Calculated properties

[r²SCAN+rVV10 shifted to the HSE06 gap] monoclinic Sc2OBr3 [C2/m]: direct absorption at 589 nm = 7.6 per μm
[r²SCAN with spin–orbit coupling] Ag2Mn2GeS6 [C2/m]: orbital moments (spins along [1 −0.03 −0.91], Mn) = -0.002 μB, orbital moments (spins along [1 −0.29 1], Ag) = 0.003 μB, orbital moments (spins along [1 −0.29 1], Mn) = 0.004 μB